First-principles data

We ran HSE06 on CuMnSe4Zn2 in I-42m and found that its computed band gap in one spin channel is 3.10 eV. When Ba2MgO6Ta in Fm-3m is calculated with HSE06, the computed band gap in one spin channel is 6.17 eV.